Calculated properties

When the (101) surface of Nb4AlB [P4/mcc] (5.8 Å film) is calculated with DFT-HSE06 (remark: doubtful: it includes the strain energy of another functional's geometry), the surface energy is 2.75 J/m2. When a tetragonal SrMg$_2$Y(110) slab [P4/mmm] (thickness t = 8.4 Å) is calculated with DFT-PBEsol, the surface energy is 0.76 J/m2. When an orthorhombic TiRu$_3$P$_2$(010) slab [Pmc2$_1$] (thickness t = 13.6 Å) is calculated with r2SCAN+D3(BJ) (remark: doubtful: it includes the strain energy of another functional's geometry), the surface energy is 2.82 J/m2. We ran DFT-r2SCAN on a tetragonal YOs$_2$Si$_2$(100) slab [I4/mmm] (thickness t = 8.2 Å) and found that its surface energy is 2.60 J/m2. When a trigonal InAlSbAs(11$\bar{2}$0) slab [P3m1] (thickness t = 8.6 Å) is calculated with HISS (remark: doubtful: it includes the strain energy of another functional's geometry), the surface energy is 0.56 J/m2. When a Fe$_2$NiGa inverse Heusler alloy(110) slab (thickness t = 4.0 Å) is calculated with DFT-PBEsol, the surface energy is 2.15 J/m2. We ran r2SCAN+rVV10 on a hexagonal La$_3$NiSn(10$\bar{1}$0) slab [P6$_3$/mmc] (thickness t = 6.4 Å) and found that its surface energy is 0.79 J/m2. We ran HISS on a tetragonal Nb$_5$Ru(110) slab [P4/mmm] (thickness t = 6.8 Å) (remark: doubtful: it includes the strain energy of another functional's geometry) and found that its surface energy is 2.73 J/m2.